We ran r2SCAN+rVV10 on the (210) face of Fe₃NiAs₄ (#6) and found that its surface energy σ is 1.2 J m-2. When the (001) surface of La2HfO5 (Pnma) is calculated with r²SCAN, the surface energy σ is 1.0 J m-2.